Computed values

Task: estimate the PET-OMat-S (machine-learned potential) result for In<sub>4</sub>BAlAs<sub>5</sub>P (space group No. 8).
Answer: atomic volume 25.0 Å3/atom

Task: estimate the DFT (PBE) result for HfNbGe4 (space group F222).
Answer: ΔE<sub>f</sub> -0.39 eV atom⁻¹

Q: What does PET-OMat-S (machine-learned potential) give for Li<sub>3</sub>Fe<sub>3</sub>NbO<sub>8</sub> (space group No. 166) (-1.5% strain applied along the [0001] axis)?
A: The energy relative to the unstrained structure is 0.893 meV atom⁻¹ and the applied uniaxial stress (σ > 0 for tension) is -1.819 GPa.

Q: What does DFT (PBE) give for CdZnW2O8 (space group P2) (+1.5% biaxial strain in the (100) plane) (remark: doubtful)?
A: The electron band mass is 2.04 mₑ.